crystal	space group	case	method	remark	result
α-cristobalite SiO2(101) with 4.9 single silanols per nm²	-	C atom (in C6H18BiClSbSi2; bonded to 3 H and Si; one of 6 alike) of the adsorbed product of the step O-BiCl2* + Sb(SiMe3)3 → O-BiCl(Sb(SiMe3)2)* + SiMe3Cl (earlier: BiCl3 binds at O-H and loses Cl as HCl), coverage 0.61 per nm²	r2SCAN on r2SCAN+rVV10 geometries	the product may have lower forms	Bader charge of C (ground state) -0.73 e; range of the initial-state C 1s shifts over the like atoms (highest less lowest) 0.72 eV
4H-silicon carbide	-	Cl-on-C substitution paired with a Be-on-Si substitution, 4H host, defect charge +1, C site (C–Si 4 × 1.89 Å) and Si site (Si–C 4 × 1.89–1.90 Å)	r²SCAN	-	Bader charge of C (mean over 2 atoms 2.2 Å from the defect's centre) -2.76 e; Bader charge of C (one atom 2.3 Å from the defect's centre) -2.76 e; Bader charge of Si (mean over 2 atoms 2.8 Å from the defect's centre) 2.71 e; Bader charge of Si (one atom 2.9 Å from the defect's centre) 2.72 e; Bader charge of Si (mean over 4 atoms 3.1 Å from the defect's centre) 2.74 e; Bader charge of C (mean over 2 atoms 3.3 Å from the defect's centre) -2.73 e
bare (110)-oriented tungsten surface	-	C atom (bonded to 2 H and 2 C; C-C 1.51 to 1.52 Å) of intact adsorbed BuNH2, at a coverage of 0.88/nm²	r2SCAN on r2SCAN+rVV10 geometries	-	Bader charge of C (ground state) 0.04 e; Bader charge of C (with the core hole, counting its charge) -1.08 e; adsorbate's gain of Bader electrons with the core hole (which overstates the charge transfer) 0.39
a-HfO₂ with OH coverage of 6.7 nm⁻²	-	C atom (in C12H33HfN4; bonded to 3 H and C; one of 4 alike) of reacted Hf(NEtMe)4 (turned into C12H33HfN4 (with H from the slab, on O)), at a coverage of 0.42/nm²	r2SCAN on r2SCAN+rVV10 geometries	one small patch, and a learned potential made the glass; other products may be lower	Bader charge of C (ground state) 0.01 e; Bader charge of C (with the core hole, counting its charge) -1.12 e; adsorbate's gain of Bader electrons with the core hole (which overstates the charge transfer) 0.07; range of the initial-state C 1s shifts over the like atoms (highest less lowest) 0.44 eV
Ti5Si3	P63/mcm	C trapped at a vacancy of Si, C next to 6 Ti	r²SCAN	-	Bader charge of C -2.02 e; Bader volume of C 14.2 Å³
bare (111)-oriented copper surface	-	C atom (in C2H5; bonded to 2 H and C, and to 2 Cu of the surface) of the adsorbed product of the step ZnEt* → Zn* + Et* (earlier: ZnEt2 dissociates at its bond to Et), at a coverage of 1.14/nm²	r2SCAN on r2SCAN+rVV10 geometries	the product may have lower forms	Bader charge of C (ground state) -0.30 e; Bader charge of C (with the core hole, counting its charge) -1.13 e; adsorbate's gain of Bader electrons with the core hole (which overstates the charge transfer) 0.73
bare (0001)-oriented cobalt surface	-	C atom (in C2H6N; bonded to 3 H and N; one of 2 alike) of the adsorbed product of the step Ti(NMe2)4 → Ti(NMe2)3* + NMe2*, at a coverage of 1.19/nm²	r2SCAN on r2SCAN+rVV10 geometries	the product may have lower forms	Bader charge of C (ground state) 0.36 e; Bader charge of C (with the core hole, counting its charge) -0.74 e; adsorbate's gain of Bader electrons with the core hole (which overstates the charge transfer) 0.61; range of the initial-state C 1s shifts over the like atoms (highest less lowest) 0.30 eV
titanium diboride	P6/mmm	bound C–vacancy pair, with the vacancy on the Ti site,, 3 B neighboring C, with off-lattice displacement of host B	r²SCAN	-	Bader charge of C -2.20 e; Bader volume of C 12.0 Å³
bare GaN(10-10)	-	C atom (bonded to 2 H, C and Al, and to Ga of the surface) of intact adsorbed AlEt3, coverage 1.01 per nm²	r2SCAN on r2SCAN+rVV10 geometries	at best metastable, as a reacted form is lower	Bader charge of C (ground state) -0.68 e; Bader charge of C (with the core hole, counting its charge) -1.32 e; adsorbate's gain of Bader electrons with the core hole (which overstates the charge transfer) 0.29
bare diamond(100), with symmetric dimers (2×1)	-	surface C atom (bonded to 3 C, and to Hf of the adsorbate; 0.2 Å above the adsorbate-free surface's top heavy atom) beside intact adsorbed HfCl4, coverage 0.99 per nm²	r2SCAN on r2SCAN+rVV10 geometries	a lower magnetic state wasn't used	Bader charge of C (ground state) -0.36 e; Bader charge of C (with the core hole, counting its charge) -1.01 e
bare (111)-oriented aluminum surface	-	C atom (in C3H9Pt; bonded to 3 H and Pt; C-Pt 2.20 Å) of reacted Pt(MeCp)Me3 (split into C3H9Pt (on Al) and C6H7 (on Al)), at a coverage of 0.91/nm²	r2SCAN on r2SCAN+rVV10 geometries	other products may be lower	Bader charge of C (ground state) -0.37 e; Bader charge of C (with the core hole, counting its charge) -1.20 e; adsorbate's gain of Bader electrons with the core hole (which overstates the charge transfer) 0.57
monoclinic gallium oxide	-	S-on-O substitution paired with a C-on-O substitution, charge 0, on the O site with 3 Ga at 1.84 to 1.94 Å, atom: C with 1 S at 1.78 Å and 3 Ga at 1.93 to 1.98 Å, part of the defect	r²SCAN	-	Bader charge of C (ground state) -1.11 e